DFT results

Compound & Symmetry & System & Theory & Remark & Electron effective mass m* [m₀] \\
\hline
GaAlS3 & Cc & -1.5% biaxial strain in the (001) plane & r2SCAN & - & 0.37 \\
Bi$_2$Sb$_2$Se$_3$Te$_3$ & R3m & [1-100] axis strained uniaxially by +1% & PBE+D3 & doubtful: the gap is so narrow that the bands may be inverted & 0.10 \\
demicheleite-(Cl) (BiSCl) & Pnma & -1.5% uniaxial strain along [010] & PBE+D3(BJ) & - & 0.74 \\
AlBiYN$_3$ & Imm2 & at 4 GPa & PBE & - & 2.18 \\